DFT results

formula, symmetry, functional, result
RbMg2TlBi2, "P4mm, No. 99", r²SCAN+rVV10 shifted to the HSE06 gap, static refractive index n(0) 3.72; ε_inf 13.9; n(589 nm) 4.82; birefringence in the long-wavelength limit 0.333; optical anisotropy Δn (589 nm) 1.243; direct-transition absorption onset at α = 1 × 10⁴ cm⁻¹ 1.15 eV
T-GdTaO4, -, r²SCAN shifted to the HSE06 gap, static refractive index n(0) 2.03; ε_inf 4.14; n(589 nm) 2.07; birefringence in the long-wavelength limit 0.055; optical anisotropy Δn (589 nm) 0.059; Abbe number 46
KLuO2, R-3m, r²SCAN shifted to the HSE06 gap, static refractive index n(0) 1.83; ε_inf 3.35; n(589 nm) 1.86; birefringence in the long-wavelength limit 0.065; optical anisotropy Δn (589 nm) 0.070; Abbe number 44
C16H13NO2, "P-1, No. 2", r²SCAN+rVV10 shifted to the HSE06 gap, static refractive index n(0) 1.79; ε_inf 3.21; n(589 nm) 1.84; birefringence in the long-wavelength limit 0.300; optical anisotropy Δn (589 nm) 0.335; Abbe number 23
Sc2IBr2, "C2/m, No. 12", r²SCAN+rVV10 shifted to the HSE06 gap, static refractive index n(0) 2.69; ε_inf 7.23; n(589 nm) 1.90; birefringence in the long-wavelength limit 0.115; optical anisotropy Δn (589 nm) 0.361; direct-transition absorption onset at α = 1 × 10⁴ cm⁻¹ 1.18 eV
2H-LiNbS2, -, r²SCAN shifted to the HSE06 gap, static refractive index n(0) 3.36; ε_inf 11.3; n(589 nm) 4.50; birefringence in the long-wavelength limit 0.799; optical anisotropy Δn (589 nm) 1.960; direct-transition absorption onset at α = 1 × 10⁴ cm⁻¹ 1.95 eV
SrCa2Te3, "Immm, No. 71", r²SCAN shifted to the HSE06 gap+SOC, static refractive index n(0) 2.39; ε_inf 5.72; n(589 nm) 2.57; birefringence in the long-wavelength limit 0.002; optical anisotropy Δn (589 nm) 0.003; direct-transition absorption onset at α = 1 × 10⁴ cm⁻¹ 3.07 eV
RbVO3, "Pbcm, No. 57", r²SCAN shifted to the HSE06 gap, static refractive index n(0) 1.84; ε_inf 3.38; n(589 nm) 1.88; birefringence in the long-wavelength limit 0.142; optical anisotropy Δn (589 nm) 0.146; Abbe number 26
Cu2MoO5, C2/m, r²SCAN shifted to the HSE06 gap, static refractive index n(0) 2.14; ε_inf 4.56; n(589 nm) 2.24; birefringence in the long-wavelength limit 0.085; optical anisotropy Δn (589 nm) 0.089; Abbe number 12
C16H10AuN6NaS6, "P2_1/c, No. 14", r²SCAN+rVV10 shifted to the HSE06 gap, static refractive index n(0) 2.13; ε_inf 4.55; n(589 nm) 2.70; birefringence in the long-wavelength limit 0.946; optical anisotropy Δn (589 nm) 1.991; direct-transition absorption onset at α = 1 × 10⁴ cm⁻¹ 2.21 eV
Pb4Sb6S13, C2/m, r²SCAN+rVV10 shifted to the HSE06 gap, static refractive index n(0) 3.49; ε_inf 12.2; n(589 nm) 4.44; birefringence in the long-wavelength limit 0.553; optical anisotropy Δn (589 nm) 1.473; direct-transition absorption onset at α = 1 × 10⁴ cm⁻¹ 1.63 eV
Tl5LaSe4, "C2/m, No. 12", r²SCAN+rVV10 shifted to the HSE06 gap, static refractive index n(0) 3.19; ε_inf 10.2; n(589 nm) 3.94; birefringence in the long-wavelength limit 0.136; optical anisotropy Δn (589 nm) 0.282; direct-transition absorption onset at α = 1 × 10⁴ cm⁻¹ 1.70 eV
Cs2Hg3Br8, "C2/m, No. 12", r²SCAN+rVV10 shifted to the HSE06 gap, static refractive index n(0) 1.85; ε_inf 3.42; n(589 nm) 1.91; birefringence in the long-wavelength limit 0.198; optical anisotropy Δn (589 nm) 0.223; Abbe number 18
Rb2Mg5P4, "Cmcm, No. 63", r²SCAN shifted to the HSE06 gap, static refractive index n(0) 2.57; ε_inf 6.59; n(589 nm) 2.83; birefringence in the long-wavelength limit 0.030; optical anisotropy Δn (589 nm) 0.039; direct-transition absorption onset at α = 1 × 10⁴ cm⁻¹ 2.78 eV
MgIn2VF6, Fm-3m, r²SCAN+U shifted to the HSE06 gap, static refractive index n(0) 1.88; ε_inf 3.55; n(589 nm) 1.95; direct-transition absorption onset at α = 1 × 10⁴ cm⁻¹ 3.95 eV; calculated E_onset − E_g 1.34 eV; direct-transition absorption onset at α = 10 × 10⁴ cm⁻¹ 4.36 eV
Bi2AlTe2BrCl4, "C2/c, No. 15", r²SCAN+rVV10 shifted to the HSE06 gap, static refractive index n(0) 2.65; ε_inf 7.00; n(589 nm) 3.08; birefringence in the long-wavelength limit 0.345; optical anisotropy Δn (589 nm) 0.718; direct-transition absorption onset at α = 1 × 10⁴ cm⁻¹ 2.03 eV